DFT results

Crystal; System; Theory; Remark; Result
Sn_3 on hydroxylated α-Al2O3(0001) (15.3 bridging OH nm⁻²); lowest-energy structure found, unreacted with the surface; r2SCAN+rVV10; "this method missed its lab check; may include a change of the surface itself; the flat form isn't level"; "cluster binding energy per atom vs. separated adatoms on the surface (positive = bound) 0.85 eV; energy to remove one atom from the cluster as an isolated adatom 1.14 eV; per-atom atomization energy of the supported cluster, to free atoms and the bare surface 2.22 eV"
a 2-atom Rh cluster on Si(100)-(2×1), with one NH2 and one H on each dimer, and every NH2 on the same side of the row; lowest form found, including any reaction with the surface; PBEsol; "the same calculation in r2SCAN+rVV10 missed its lab check; may include a change of the surface itself; an atom lies within the surface; it reacts with the surface, and a lower structure may well be missing"; "cluster binding energy per atom vs. separated adatoms on the surface (positive = bound) 0.24 eV; formation energy per atom with respect to bulk metal 0.43 eV; per-atom atomization energy of the supported cluster, to free atoms and the bare surface 6.24 eV"
Pd cluster with 3 atoms on Ru(0001); lowest-energy structure found, unreacted with the surface; PBEsol; the same calculation in r2SCAN+rVV10 missed its lab check; "cluster binding energy per atom vs. separated adatoms on the surface (positive = bound) 0.24 eV; energy to remove one atom from the cluster as an isolated adatom 0.46 eV; formation energy per atom with respect to bulk metal 0.10 eV; per-atom atomization energy of the supported cluster, to free atoms and the bare surface 4.34 eV"
adsorbed manganese cluster of 4 atoms on clean TiN(100); lowest-energy structure found, unreacted with the surface; r2SCAN+rVV10; this method missed its lab check; "cluster binding energy per atom vs. separated adatoms on the surface (positive = bound) 0.86 eV; energy to remove one atom from the cluster as an isolated adatom 1.62 eV; per-atom atomization energy of the supported cluster, to free atoms and the bare surface 2.46 eV; E_2 + E_2 − EN (adsorbed clusters, N the total number of atoms) 1.67 eV"
a 2-atom Rh cluster on bare rutile TiO2(110); lowest form found, unreacted with the surface; rev-vdW-DF2; "the same calculation in r2SCAN+rVV10 missed its lab check; depends on the slab's thickness"; "cluster binding energy per atom vs. separated adatoms on the surface (positive = bound) 0.70 eV; energy to remove one atom from the cluster as an isolated adatom 1.41 eV; formation energy per atom with respect to bulk metal 2.56 eV; per-atom atomization energy of the supported cluster, to free atoms and the bare surface 3.55 eV"
5 Pd atoms clustered on an α-cristobalite SiO2(101) surface having 4.9 single surface hydroxyls (one OH per Si) per nm²; lowest-energy structure found, unreacted with the surface; r2SCAN+rVV10; "this method missed its lab check; may include a change of the surface itself; the program warned about an electronic state"; "cluster binding energy per atom vs. separated adatoms on the surface (positive = bound) 0.94 eV; energy to remove one atom from the cluster as an isolated adatom 1.27 eV; per-atom atomization energy of the supported cluster, to free atoms and the bare surface 2.40 eV"
a 3-atom In cluster on bare θ-TaN(0001), ending in Ta; lowest form found, unreacted with the surface; RPBE; the same calculation in r2SCAN+rVV10 missed its lab check; "cluster binding energy per atom vs. separated adatoms on the surface (positive = bound) 0.18 eV; energy to remove one atom from the cluster as an isolated adatom 0.38 eV; per-atom atomization energy of the supported cluster, to free atoms and the bare surface 2.83 eV"